Computed values

r2SCAN+SOC run on monoclinic AlBiS2 (P2/c, #13), (001) surface, 11.8 Å thick film finished: density of states N(E) averaged over approximately E_F ± 0.2 eV = 0.195 states/eV per atom
r2SCAN+SOC run on tetragonal W5Mo3 (P4/mmm, #123), (110) surface, 11.1 Å thick film (remark: doubtful: it includes the strain energy of another functional's geometry) finished: γ_surf = 3.37 J m-2
DFT-PBEsol run on Ta3Mo3CN3 (P4mm) finished: density of states N(E) averaged over approximately E_F ± 0.4 eV = 0.412 states/eV per atom
DFT-r2SCAN run on tetragonal BaSr3Pd (I4mm, #107), (100) surface, 6.0 Å thick film finished: average nearest-neighbor distance ⟨d_NN⟩ = 2.964 Å, slab thickness between the outermost nuclei = 3.651 Å, shortest interatomic distance d_min = 2.879 Å
DFT-HSE06 run on Ru4FeGa5 (P4/mmm), (110) surface, 6.3 Å film finished: magnetic moment = 0.41 μ_B/atom
DFT-r2SCAN run on Ga2AlTe4 (I-42m) (remark: doubtful: it relaxed to a cell whose proportions differ from the given one's by over 8%) finished: theoretical energy gap = 0.00 eV
DFT-HSE06 run on triclinic Ti2Ta4Nb (P-1, #2), (010) surface, 12.2 Å thick film (remark: doubtful: it includes the strain energy of another functional's geometry) finished: γ_surf = 2.58 J m-2
DFT-PBEsol run on rhombohedral VMo2CrO6 (R3, #146), Mn substituting for Cr, site fraction 1/4 finished: substitution energy = 0.57 eV
PET-OMat-S (machine-learned potential) run on orthorhombic TaPt2Ni (Pmmn, #59), (100) surface, 11.0 Å thick film finished: γ_surf = 2.03 J m-2
mBEEF run on LaY3Ni8 (Cm) finished: density of states N(E) averaged over approximately E_F ± 0.4 eV = 0.626 states/eV per atom
DFT-PBEsol run on monoclinic GdBiO4 (P21/c, #14), (001) surface, 7.7 Å thick film finished: valence band maximum below the vacuum level = 5.90 eV
TM run on HfCu2In, (110)-oriented film, ≈9 Å thick, Cu → Au substitution at the outermost Cu sites finished: E_vac − E_F = 4.78 eV
DFT-HSE06 run on TiHg, (101)-oriented film, ≈14 Å thick, Hg → Cd substitution at the outermost Hg sites finished: density of states N(E) averaged over approximately E_F ± 0.2 eV = 0.461 states/eV per atom, spin polarization around the Fermi energy = -1.57 %, maximum spin magnetic moment on a single atom = 1.468 Bohr magnetons
PBEsol+DMFT run on NbRhAl2 (Cmmm) finished: largest paramagnetic-state d-shell local moment at long times = 0.083 Bohr magnetons, largest equal-time local magnetic moment of any d shell = 1.713 Bohr magnetons, quasiparticle mass enhancement = 1.092
DFT-r2SCAN run on rhombohedral W4C3 (R-3m, #166), neutral interstitial C, 28-atom simulation cell, C-rich chemical potentials finished: defect formation enthalpy ΔH_f = 0.14 eV
DFT-PBEsol run on orthorhombic Si4GeSn3 (Amm2, #38), neutral missing Si atom (site 1 of 3), 32-site supercell finished: mean outward relaxation of the nearest neighbours around the defect = -0.574 Å, largest displacement of a host atom = 2.155 Å